We ran r²SCAN on a Si dangling bond (backed by three O) with added H near the interface of SiO2 on Si(001) under 1.5% biaxial tension (3.6 Å into the amorphous SiO2 from interface 2) (remark: one site in one model; shallow levels aren't counted; a lower structure may be missing) and found that its q for all EF within the Si band gap is 0.00 e.